DFT results

[r2SCAN] cubic Laves phase PuNi2 [Fd-3m, cubic]: magnitude of the spin contribution to the plutonium magnetic moment in the presence of SOC = 4.40 μB